First-principles data

## aqueous oxidation of the Ge-Si bond of GeH-Si at a corner of a ten-atom cage cut from silicon and capped with H, as on a (111) face, with Si elsewhere (a cluster model of SiGe) by H2O2, 3 further explicit waters, etchant at 1 mol/L, multistep oxidation
PBE0-D3(BJ)/SMD//B3LYP-D4 results
remark: this method missed its lab check; ωB97M-V's barriers for Ge and SiGe are far above those from measured etch rates
Gibbs energy barrier at 25 °C (largest rise from the reactants or any minimum reached first): 108.7 kJ/mol
log10 of the Eyring rate per bond in s⁻¹ (25 °C, 1 mol/L of etchant): -6.3

## Si-H oxidation of SiH₃-H by H₂O₂(aq), 3 further explicit waters, etchant at 1 mol/L, one-step oxidation
PBE0-D3(BJ)/SMD//B3LYP-D4 results
remark: this method missed its lab check
Gibbs energy barrier at 25 °C (largest rise from the reactants or any minimum reached first): 127.7 kJ/mol
log10 of the Eyring rate per bond in s⁻¹ (25 °C, 1 mol/L of etchant): -9.6

## Si–O bond cleavage in the silicon oxynitride cluster model Si(OSiH₃)₂(NH₂)-OSiH₃ by HF in aqueous solution, 3 further explicit waters, etchant at 1 mol/L, an alternative to the lowest path found, associative path
PBE0-D3(BJ)/SMD//B3LYP-D4 results
remark: this method missed its lab check; the vibrations don't confirm a saddle
Gibbs energy barrier at 25 °C (largest rise from the reactants or any minimum reached first): 41.5 kJ/mol

## hydrolysis of the Sn–N bond by liquid water in the Sn(OH)₃-NHSn(OH)₃ cluster model of an oxidized tin nitride surface, 3 further explicit waters, in pure water, hydrolysis
LC-ωPBE-D3(BJ)/SMD//B3LYP-D4 results
remark: this method missed its lab check; the metal has fewer neighbors than in many solids, so may react far more easily than its film; the metal may hold too few waters; ωB97M-V's barriers on metals are below measured ones; forms with a further bridge, which can be much lower, were left out
Gibbs energy barrier at 25 °C (largest rise from the reactants or any minimum reached first): 53.1 kJ/mol
log10 of the Eyring rate per bond in s⁻¹ (25 °C, in pure water): 3.5

## Ge-Si bond oxidation in an aqueous medium with H₂O₂ as the oxidizing agent (SiGe represented by a Ge(SiH₃)(OH)₂-SiH₃ cluster), 1 further explicit water, etchant at 1 mol/L, multistep oxidation
r2SCAN-D4/SMD//B3LYP-D4 results
remark: this method missed its lab check; ωB97M-V's barriers for Ge and SiGe are far above those from measured etch rates
Gibbs energy barrier at 25 °C (largest rise from the reactants or any minimum reached first): 89.8 kJ/mol
log10 of the Eyring rate per bond in s⁻¹ (25 °C, 1 mol/L of etchant): -2.9

## aqueous Sc(OH)₂(H₂O)-OSc(OH)₂(H₂O) + OH⁻ reaction (Sc–O cleavage, Sc₂O₃ cluster model), 3 further explicit waters, etchant at 1 mol/L, hydrolysis
LC-ωPBE-D3(BJ)/SMD//B3LYP-D4 results
remark: this method missed its lab check; the metal has fewer neighbors than in many solids, so may react far more easily than its film; the metal may hold too few waters; ωB97M-V's barriers on metals are below measured ones; forms with a further bridge, which can be much lower, were left out
Gibbs energy barrier at 25 °C (largest rise from the reactants or any minimum reached first): 52.1 kJ/mol
log10 of the Eyring rate per bond in s⁻¹ (25 °C, 1 mol/L of etchant): 3.7

## oxidation of a model Si(100) site by H₂O₂ in water (Si-Si bond of Si(OH)₂-Si, edge of a Si10 cage with H caps), 3 further explicit waters, etchant at 1 mol/L, multistep oxidation
ωB97M-V/C-PCM//B3LYP-D4 results
remark: this method missed its lab check
Gibbs energy barrier at 25 °C (largest rise from the reactants or any minimum reached first): 85.3 kJ/mol
log10 of the Eyring rate per bond in s⁻¹ (25 °C, 1 mol/L of etchant): -2.1

## the aqueous cleavage of the Si-N bond of Si(CH3)3-NHSiH3 (a cluster model of SiCN) by water (helped by H3PO4), 3 further explicit waters, etchant at 1 mol/L, an alternative to the lowest path found, associative path
PBE0-D3(BJ)/SMD//B3LYP-D4 results
remark: this method missed its lab check; ωB97M-V's Si-N barriers are far below those from measured etch rates
Gibbs energy barrier at 25 °C (largest rise from the reactants or any minimum reached first): 54.0 kJ/mol

## hydrolytic Si–N scission mediated by aqueous H₂SO₄ in a Si(NH₂)₃-NHSiH₃ cluster representing silicon nitride, 3 further explicit waters, etchant at 1 mol/L, its parts already together, associative path
r2SCAN-D4/SMD//B3LYP-D4 results
remark: this method missed its lab check; probably overstates the barrier, as another protonated group would leave first; another path, with a much lower barrier, may be taken instead; ωB97M-V's Si-N barriers are far below those from measured etch rates
Gibbs energy barrier at 25 °C (largest rise from the reactants or any minimum reached first): 39.4 kJ/mol
log10 of the Eyring rate per bond in s⁻¹ (25 °C, 1 mol/L of preassociated etchant): 5.9

## the aqueous cleavage of the Si-H bond of Si(SiH3)3-H (a cluster model of silicon) by water, 3 further explicit waters, in pure water, associative path
r2SCAN-D4/SMD//B3LYP-D4 results
remark: this method missed its lab check
Gibbs energy barrier at 25 °C (largest rise from the reactants or any minimum reached first): 123.5 kJ/mol
log10 of the Eyring rate per bond in s⁻¹ (25 °C, in pure water): -8.8

## aqueous Si-Ge scission with HF as the etching species (SiH(GeH₃)₂-GeH₃ cluster for SiGe), 3 further explicit waters, etchant at 1 mol/L, an alternative to the lowest path found, direct path with no adduct
r2SCAN-D4/SMD//B3LYP-D4 results
remark: this method missed its lab check; ωB97M-V's barriers for Ge and SiGe are far above those from measured etch rates
Gibbs energy barrier at 25 °C (largest rise from the reactants or any minimum reached first): 113.7 kJ/mol

## aqueous cleavage of the Si-O bond of Si(OH)-O at a corner of the prism Si6O9, on the edge between its two triangles, whose other corners bear H (a cluster model of SiO2) by acid hydrolysis with H3O⁺, 3 further explicit waters, etchant at 1 mol/L, associative path
r2SCAN-D4/SMD//B3LYP-D4 results
remark: this method missed its lab check; probably too high, as the hydronium must stay beside the bond
Gibbs energy barrier at 25 °C (largest rise from the reactants or any minimum reached first): 97.6 kJ/mol
log10 of the Eyring rate per bond in s⁻¹ (25 °C, 1 mol/L of etchant): -4.3

## aqueous Si-N acid hydrolysis of Si(NH₂)₂F-N(SiH₃)₂ (SiN cluster model) with H₃O⁺, 3 further explicit waters, etchant at 1 mol/L, associative path
r2SCAN-D4/SMD//B3LYP-D4 results
remark: this method missed its lab check; probably overstates the barrier, as another protonated group would leave first; ωB97M-V's Si-N barriers are far below those from measured etch rates
Gibbs energy barrier at 25 °C (largest rise from the reactants or any minimum reached first): 36.2 kJ/mol
log10 of the Eyring rate per bond in s⁻¹ (25 °C, 1 mol/L of etchant): 6.5

## aqueous SiF₃-OSiH₃ + H₂F₃⁻ reaction (Si–O cleavage, SiO₂ cluster model), 3 further explicit waters, etchant at 1 mol/L, associative path
ωB97M-V/SMD//B3LYP-D4 results
remark: this method missed its lab check
Gibbs energy barrier at 25 °C (largest rise from the reactants or any minimum reached first): 24.5 kJ/mol
log10 of the Eyring rate per bond in s⁻¹ (25 °C, 1 mol/L of etchant): 8.5

## aqueous Si-Ge scission with HF as the etching species (SiHF₂-GeH₃ cluster for SiGe), 3 further explicit waters, etchant at 1 mol/L, associative path
r2SCAN-D4/SMD//B3LYP-D4 results
remark: this method missed its lab check; ωB97M-V's barriers for Ge and SiGe are far above those from measured etch rates
Gibbs energy barrier at 25 °C (largest rise from the reactants or any minimum reached first): 56.5 kJ/mol
log10 of the Eyring rate per bond in s⁻¹ (25 °C, 1 mol/L of etchant): 2.9

## Ga–P oxidation by HO₂⁻(aq) in GaP modeled as the Ga(OH)₂(H₂O)-PH₂ cluster, 3 further explicit waters, etchant at 1 mol/L, multistep oxidation
ωB97M-V/SMD//B3LYP-D4 results
remark: this method missed its lab check; B3LYP-D4 and ωB97M-V disagree, so the saddle may be misplaced; probably too high, as this functional overestimates saddles with a long O-O bond; the metal has fewer neighbors than in many solids, so may react far more easily than its film; the metal may hold too few waters; ωB97M-V's barriers on metals are below measured ones
Gibbs energy barrier at 25 °C (largest rise from the reactants or any minimum reached first): 106.8 kJ/mol
log10 of the Eyring rate per bond in s⁻¹ (25 °C, 1 mol/L of etchant): -5.9